First-principles data

r2SCAN meta-GGA run on Rb3VO4 (Pmmn) finished: energy of formation = -2.34 eV per atom
r²SCAN+rVV10 run on CsCl-type VRu finished: energy of formation = -0.31 eV per atom
r2SCAN meta-GGA run on Ac2RhSiAs (P4/nmm) finished: energy of formation = -1.21 eV per atom
r²SCAN+rVV10 run on K2TiS3 (C2/c) finished: energy of formation = -1.60 eV per atom
r2SCAN meta-GGA run on Na3BaLaO4 (P21/m) finished: energy of formation = -2.29 eV per atom
r2SCAN meta-GGA run on Ti2VSi5Sb (Pmmn) finished: energy of formation = -0.46 eV per atom
r2SCAN meta-GGA run on Ca2NdNbO6 (R3) finished: energy of formation = -3.34 eV per atom
r2SCAN meta-GGA run on LaPdGe (Imm2) finished: energy of formation = -1.01 eV per atom
r2SCAN meta-GGA run on VCu2Ga5 (I4/mmm) finished: energy of formation = -0.06 eV per atom
r2SCAN meta-GGA run on BaLa4Cu5O13 (P4/m) finished: energy of formation = -2.29 eV per atom
r2SCAN meta-GGA run on Sc2W3N6 (P63/mcm) finished: energy of formation = -1.31 eV per atom
r²SCAN+rVV10 run on Rb5TeCl3 (P4/nmm) finished: energy of formation = -1.89 eV per atom